Calculated properties

Within ωB97M-V//ωB97X-D3(BJ), the gas-phase ion-pair formation e⁻ + Ir(C5Me5)(C2H4)2 → Ir(C5Me5)(C2H4)⁻ + C2H4⁺ + e⁻ (remark: not checked against measurements) is found to have a thermochemical threshold energy at 0 K of 11.67 eV.

the OsBr₂⁺ + Br + 2e⁻ channel in electron ionization of gaseous OsBr₃ was studied in CCSD(T)//ωB97X-D3(BJ) (remark: not checked against measurements), where its thermochemical threshold energy at 0 K equals 11.50 eV.

Within r²SCAN-D4//ωB97X-D3(BJ), gas-phase negative ion formation via e⁻ + WCl₅(OH) → WCl₄(OH)⁻ + Cl (remark: not checked against measurements) is found to have a thermochemical threshold energy at 0 K of -0.44 eV.

Within r²SCAN-D4//ωB97X-D3(BJ), the CFBrI⁺ + Br + 2e⁻ channel in electron ionization of gaseous CFBr₂I is found to have a thermochemical threshold energy at 0 K of 10.18 eV.

Within PBE0-D3(BJ)//ωB97X-D3(BJ), the gas-phase ion-pair formation e⁻ + Ta(NEtMe)3 → Ta(NEtMe)2⁺ (rearranged) + NEtMe⁻ + e⁻ (remark: not checked against measurements; a ground state's spin is unsure) is found to have a thermochemical threshold energy at 0 K of 8.37 eV.

the gas-phase dissociative electron attachment e⁻ + Se(SiMe3)Cl → Se(SiMe3) + Cl⁻ was studied in CCSD(T)//ωB97X-D3(BJ) (remark: not checked against measurements), where its thermochemical threshold energy at 0 K equals -0.93 eV.

the gas-phase ion-pair formation e⁻ + CH3Cl → CH3⁺ + Cl⁻ + e⁻ was studied in PBE0-D3(BJ)//ωB97X-D3(BJ) (remark: not checked against measurements), where its thermochemical threshold energy at 0 K equals 10.01 eV.

the Sn(OH)₃⁺ + F + 2e⁻ channel in electron ionization of gaseous SnF(OH)₃ was studied in r²SCAN-D4//ωB97X-D3(BJ) (remark: not checked against measurements), where its thermochemical threshold energy at 0 K equals 12.86 eV.

electron-impact dissociative attachment of FeH(CO)₄ gas forming Fe(CO)₄ and H⁻ was studied in ωB97M-V//ωB97X-D3(BJ) (remark: not checked against measurements; the double hybrid and the other functionals disagree; a ground state's spin is unsure), where its thermochemical threshold energy at 0 K equals 1.82 eV.

Within B2GP-PLYP-D3(BJ)//ωB97X-D3(BJ), H⁺ fragment ion production via e⁻ + H₂SO₄ → HOSO₃ + H⁺ + 2e⁻ in the gas phase (parent molecule: sulfuric acid) (remark: not checked against measurements) is found to have a thermochemical threshold energy at 0 K of 18.17 eV.

the gas-phase dissociative ionization e⁻ + BCl2(NCO) → BCl2 + NCO⁺ + 2 e⁻ was studied in CCSD(T)//ωB97X-D3(BJ) (remark: not checked against measurements), where its thermochemical threshold energy at 0 K equals 17.35 eV.

the gas-phase dissociative ionization e⁻ + GaMe2(OSiH3) → GaMe(OSiH3)⁺ + CH3 + 2 e⁻ was studied in CCSD(T)//ωB97X-D3(BJ) (remark: not checked against measurements), where its thermochemical threshold energy at 0 K equals 9.88 eV.

the gas-phase dissociative electron attachment e⁻ + ZnMe(NHtBu) → ZnMe⁻ + NHtBu was studied in r²SCAN-D4//ωB97X-D3(BJ) (remark: not checked against measurements), where its thermochemical threshold energy at 0 K equals 2.45 eV.

the gas-phase dissociative electron attachment e⁻ + Hf(NH2)2(NMe2) → Hf(NH2)(NMe2) + NH2⁻ was studied in PBE0-D3(BJ)//ωB97X-D3(BJ) (remark: not checked against measurements), where its thermochemical threshold energy at 0 K equals 3.82 eV.

the gas-phase dissociative electron attachment e⁻ + CrO2HEt → Cr(O)HEt + O⁻ was studied in PBE0-D3(BJ)//ωB97X-D3(BJ) (remark: not checked against measurements; the double hybrid and the other functionals disagree), where its thermochemical threshold energy at 0 K equals 3.48 eV.

Within r²SCAN-D4//ωB97X-D3(BJ), the gas-phase ion-pair dissociation e⁻ + InCl₃(NH₃) → InCl₂(NH₃)⁺ + Cl⁻ + e⁻ (remark: not checked against measurements) is found to have a thermochemical threshold energy at 0 K of 7.45 eV.

Within CCSD(T)//ωB97X-D3(BJ), the gas-phase ion-pair dissociation e⁻ + TaO₂I → TaOI⁺ + O⁻ + e⁻ (remark: not checked against measurements) is found to have a thermochemical threshold energy at 0 K of 13.30 eV.

Within B2GP-PLYP-D3(BJ)//ωB97X-D3(BJ), the gas-phase dissociative ionization e⁻ + AlH2(iBu) → AlH2⁺ + iBu + 2 e⁻ (remark: not checked against measurements) is found to have a thermochemical threshold energy at 0 K of 10.31 eV.

Within ωB97M-V//ωB97X-D3(BJ), electron-impact dissociative attachment of SiH₂Br gas forming SiH₂ and Br⁻ (remark: not checked against measurements) is found to have a thermochemical threshold energy at 0 K of -0.39 eV.

Within r²SCAN-D4//ωB97X-D3(BJ), C₂H₃⁻ formation by dissociative electron capture in gaseous SbH₂(vinyl) with loss of neutral SbH₂ (remark: not checked against measurements) is found to have a thermochemical threshold energy at 0 K of 2.04 eV.

the gas-phase dissociative ionization e⁻ + MoCpCl(CO) → MoCl(CO)⁺ + Cp + 2 e⁻ was studied in ωB97M-V//ωB97X-D3(BJ) (remark: not checked against measurements), where its thermochemical threshold energy at 0 K equals 11.69 eV.

Within r²SCAN-D4//ωB97X-D3(BJ), the gas-phase ion-pair formation e⁻ + CuCp → Cu⁺ + Cp⁻ + e⁻ (remark: not checked against measurements) is found to have a thermochemical threshold energy at 0 K of 8.80 eV.

the FeS⁺ + S + 2e⁻ channel in electron ionization of gaseous FeS₂ was studied in PBE0-D3(BJ)//ωB97X-D3(BJ) (remark: not checked against measurements; a ground state's spin is unsure), where its thermochemical threshold energy at 0 K equals 10.96 eV.

the gas-phase ion-pair dissociation e⁻ + SnFCl₃ → SnFCl₂⁺ + Cl⁻ + e⁻ was studied in r²SCAN-D4//ωB97X-D3(BJ) (remark: not checked against measurements), where its thermochemical threshold energy at 0 K equals 9.06 eV.

the gas-phase dissociative electron attachment e⁻ + HfCl4(PMe3) → HfCl4⁻ + PMe3 was studied in PBE0-D3(BJ)//ωB97X-D3(BJ) (remark: not checked against measurements), where its thermochemical threshold energy at 0 K equals 0.01 eV.

the gas-phase ion-pair formation e⁻ + Ga(OEt) → Ga⁺ + OEt⁻ + e⁻ was studied in ωB97M-V//ωB97X-D3(BJ) (remark: not checked against measurements), where its thermochemical threshold energy at 0 K equals 8.35 eV.

the gas-phase dissociative electron attachment e⁻ + Te(NMe2) → Te⁻ + NMe2 was studied in B2GP-PLYP-D3(BJ)//ωB97X-D3(BJ) (remark: not checked against measurements), where its thermochemical threshold energy at 0 K equals 0.07 eV.

the gas-phase dissociative ionization e⁻ + C5Me5 → C9H12 (SMILES CC1=C(C)C(C)=C(C)[C]1) + CH3⁺ + 2 e⁻ (parent molecule: pentamethylcyclopentadienyl radical) was studied in B2GP-PLYP-D3(BJ)//ωB97X-D3(BJ) (remark: not checked against measurements), where its thermochemical threshold energy at 0 K equals 14.22 eV.

neutral loss of SiH₃ on electron ionization of gaseous BH₂(SiH₃) (products: BH₂⁺ + SiH₃ + 2 e⁻) was studied in r²SCAN-D4//ωB97X-D3(BJ) (remark: not checked against measurements), where its thermochemical threshold energy at 0 K equals 11.95 eV.

electron-impact dissociative attachment of HfCl₂ gas forming HfCl and Cl⁻ was studied in B2GP-PLYP-D3(BJ)//ωB97X-D3(BJ) (remark: not checked against measurements; spin-contaminated), where its thermochemical threshold energy at 0 K equals 1.73 eV.

Within r²SCAN-D4//ωB97X-D3(BJ), the gas-phase electron-impact dissociative ionization LiBr + e⁻ → Li⁺ + Br + 2e⁻ (remark: not checked against measurements) is found to have a thermochemical threshold energy at 0 K of 9.57 eV.

the gas-phase ion-pair formation e⁻ + Zn(OtBu) → Zn⁺ + OtBu⁻ + e⁻ was studied in CCSD(T)//ωB97X-D3(BJ) (remark: not checked against measurements), where its thermochemical threshold energy at 0 K equals 8.98 eV.